OY3 (R-3c, No. 167), F substitutional on O, 1 out of 8; BEEF-vdW; N(E) within ~0.4 eV of EF: 1.097 states/eV per atom
Cr4InGeC2 (P-6m2), Al substituting for Ge, 1 in 4; PET-OMat-S (machine-learned potential); substitution energy: -0.21 eV
B2 VRu (Pm-3m), (110) surface, 16.8 Å film; r2SCAN+SOC; electron work function: 4.65 eV
C4Ta3Ti5 (R3m, No. 160), neutral C monovacancy (next to 2 Ta and 4 Ti), calculated in a cell of 24 atoms; r2SCAN+SOC; N(E) within ~0.4 eV of EF: 0.645 states/eV per atom
La3RhNi2Sn3 (P-62m), (10-10) surface, 12.8 Å film; HSE06; electron work function: 2.66 eV
Ir2La3PtSn3 (P-62m, No. 189); PBEsol (remark: without LO-TO splitting); highest-frequency Γ mode without LO–TO splitting: 178 1/cm
cubic double perovskite strontium aluminum niobate, Cd substitutional on Nb, 1 out of 4; r2SCAN; substitution energy: 12.60 eV
Zn3Al (P4/mmm), (110) surface, 5.9 Å film; HSE06; electron work function: 4.39 eV
Fe2NiPdPt2 (Cm, No. 8), (0 1 0) face, slab thickness = 3.8 Å; HSE06; magnetization M: 1.48 Bohr magnetons per atom
S3Se2Sn3Te (Cm, No. 8), 2D form, 2L; HSE06+D3; cleavage energy: 0.23 J m-2
SrIrZn2 (R-3m); OFR2; N(E) within ~0.2 eV of EF: 0.565 states/eV per atom; mean carrier speed at the Fermi energy: 4.248 10⁵ m/s
Pd2Pt9Ti (P4/mmm, No. 123), Ag substitutional on Pd, 1 out of 4; PBEsol; N(E) within ~0.4 eV of EF: 1.033 states/eV per atom